{"compound": "oxygen vacancy near the a-SiO₂/β-Ga₂O₃(2̄01) interface", "system": "3.7 Å into the β-Ga2O3 from interface 1, at a site bonded to 3 Ga, Fermi level at the VBM of β-Ga2O3, against O2 molecules", "method": "DFT-HSE06", "remark": "one site in one model; not converged with the cell's size; not checked against measurements", "formation energy for a defect charge of +1 [eV]": 1.93}